DFT results

CdZnSe2 in R3m, rhombohedral, (0001) biaxial strain, ε = +1% by RPBE → mean atomic volume 28.2 A^3/atom